Calculated properties

PBE run on Cd3SeTe2 (P3m1), neutral Cd vacancy (next to 4 Te), 24-atom cell finished: mean outward NN displacement Δr around the defect = -0.246 angstrom, max. displacement of host atoms = 0.310 angstrom